Simulation summary

r2SCAN+rVV10 gives RbTlAc2Te4 (R-3m) a net magnetization of 0.00 μ_B/atom.

r2SCAN gives Ba2HfOF6 (Cmcm) a net magnetization of 0.00 μ_B/atom.

r2SCAN+rVV10 predicts that rhombohedral CsLiS<sub>4</sub>Sc<sub>2</sub> (No. 166) has a net magnetization of 0.00 μ_B/atom.

r2SCAN predicts that cubic Li<sub>7</sub>Ni (No. 225) has a net magnetization of 0.00 μ_B/atom.

r2SCAN predicts that orthorhombic AuRbSe (No. 51) has a net magnetization of 0.00 μ_B/atom.

r2SCAN+rVV10 gives Tl2Ag3InTe4 (Pmn21) a net magnetization of 0.00 μ_B/atom.

PBE gives Ho3W2B10 (C2/m) (remark: 4f moments left out) a net magnetization of 0.00 μ_B/atom.

r2SCAN+U+rVV10 predicts that tetragonal Br<sub>6</sub>Cs<sub>2</sub>MnNa (No. 139) has a net magnetization of 0.40 μ_B/atom.

r2SCAN predicts that trigonal C<sub>2</sub>CuN<sub>2</sub>Na (No. 156) has a net magnetization of 0.00 μ_B/atom.

r2SCAN predicts that wulfenite (PbMoO4) (I41/a) has a net magnetization of 0.00 μ_B/atom.

r2SCAN gives Cu3Au-type PbPt<sub>3</sub> a net magnetization of 0.00 μ_B/atom.

r2SCAN+rVV10 gives monoclinic S<sub>6</sub>ScTlZr (No. 12) a net magnetization of 0.00 μ_B/atom.

r2SCAN predicts that PbBiO4 (P4/mmm) has a net magnetization of 0.00 μ_B/atom.

HSE06 gives tetragonal BeH<sub>4</sub>Mg (No. 82) a net magnetization of 0.00 μ_B/atom.

r2SCAN+U predicts that tetragonal F<sub>6</sub>MnRe (No. 87) has a net magnetization of 0.25 μ_B/atom.

PBE predicts that monoclinic iron(III) tantalate (FeTaO<sub>4</sub>) (No. 13) has a net magnetization of 0.00 μ_B/atom.

r2SCAN+rVV10 gives tetragonal Br<sub>2</sub>ClRb (No. 99) a net magnetization of 0.00 μ_B/atom.

PBE predicts that rhombohedral AlCrO<sub>3</sub> (No. 161) has a net magnetization of 0.60 μ_B/atom.

r2SCAN+rVV10 predicts that Cs2Tl2Al3F13 (P2/m) has a net magnetization of 0.00 μ_B/atom.

r2SCAN+D4 gives rhombohedral Cl<sub>7</sub>NP<sub>2</sub> (No. 148) a net magnetization of 0.00 μ_B/atom.

r2SCAN predicts that cubic sodium arsenide (Na<sub>3</sub>As) (No. 225) has a net magnetization of 0.00 μ_B/atom.

r2SCAN+D3 predicts that MgVO2(OH)2 (Cc) has a net magnetization of 0.12 μ_B/atom.

r2SCAN predicts that tetragonal OTi<sub>3</sub> (No. 139) has a net magnetization of 0.00 μ_B/atom.

r2SCAN+rVV10 gives CdTlAs (P4/nmm) a net magnetization of 0.00 μ_B/atom.

PBE predicts that tetragonal Au<sub>4</sub>Hf<sub>4</sub>OsY (No. 83) has a net magnetization of 0.00 μ_B/atom.

r2SCAN+U predicts that Ni2(BO3)(NO3) (R32) has a net magnetization of 0.00 μ_B/atom.

PBE gives double perovskite barium nickel tungstate a net magnetization of 0.00 μ_B/atom.

r2SCAN gives AgSe2 (Pnnm) a net magnetization of 0.00 μ_B/atom.

r2SCAN gives triclinic Cs<sub>3</sub>NiO<sub>5</sub>Te (No. 2) a net magnetization of 0.10 μ_B/atom.

r2SCAN+rVV10 gives triclinic ClFeH<sub>5</sub>N<sub>2</sub> (No. 1) a net magnetization of 0.00 μ_B/atom.

r2SCAN gives L21 AsCo<sub>2</sub>Mn a net magnetization of 1.50 μ_B/atom.

r2SCAN+rVV10 predicts that orthorhombic Ba<sub>2</sub>Sb<sub>2</sub>Zn (No. 72) has a net magnetization of 0.00 μ_B/atom.